Simulation summary

We ran r2SCAN+rVV10 on a surface Hf atom (bonded to 6 O, and to F of the adsorbate; 1.9 Å below the adsorbate-free surface's top heavy atom; one of 2 alike) beside intact adsorbed octafluorocyclobutane on hydroxylated m-HfO2(-111) slab with 2.3 singly coordinated and 2.3 bridge-bonded OH groups per nm² of surface (coverage 0.76 per nm²) and found that its smallest bonded Hf–O distance is 1.98 angstrom, its maximum Hf–O bond length is 2.24 angstrom and its surface–adsorbate Hf–F bond length is 2.70 angstrom.